* BaSc2As2 (barium scandium arsenide) [I4/mmm, tetragonal], (101) facet, 4.2 Å thick layer: PBEsol surface energy 0.9 J/m2
* ScCuOS [P4/nmm, tetragonal], (100) facet, 3.6 Å thick layer: HISS ionization potential (IP) 5.6 eV
* Sr2FeReO6 (strontium iron rhenium oxide) [I4/m, tetragonal]: r2SCAN (remark: doubtful) a-axis lattice constant 5.548 Å, cell parameter along the c axis 7.931 Å; vs lab value: a = 5.56, c = 7.85 Å (tetragonal double perovskite)
* SrAl2Se4 (strontium aluminum selenide) [Cccm, orthorhombic], Cd-for-Al substitution, 1/16 substitution: r2SCAN a-axis lattice constant 6.282 Å, lattice parameter b 11.00 Å, cell parameter along the c axis 11.04 Å, mean distance between the dopant and its 4 nearest neighbours 2.623 Å, atomic volume change ΔΩ/Ω_0 0.510 %
* TaW4S8Se2 [Cm], sheet, 1 layer: rVV10 WF 5.7 eV
* Mg2TiSiN4 [Pmn21]: PET-OMat-S+D3(BJ) (machine-learned potential) K_0 159 GPa
* Na2Nb2Se3S [P3m1, trigonal], neutral S vacancy, 32-atom cell, μ_i = μ_i(pure element): r2SCAN energy of formation 4.5 eV
* Ba2SO [P-4m2, tetragonal]: HSE06 volume per atom 33 Å³/atom
* intermetallic Pd8In [I4/mmm, tetragonal], (110) facet, 11.8 Å thick layer: PBEsol surface energy 1.9 J/m2
* ScPoBr [Pmmn]: r2SCAN+D3(BJ)-ATM conduction-band effective mass 1.01 m0
* Cs2WSBr5 [I4mm, tetragonal], N-for-S substitution, 1/4 substitution: HSE06 D(E) averaged from about 0.4 eV below to about 0.4 eV above E_F 0.247 states/eV per atom
* Au6InSb (gold indium antimonide) [P-6m2, hexagonal]: PBEsol K_0 131 GPa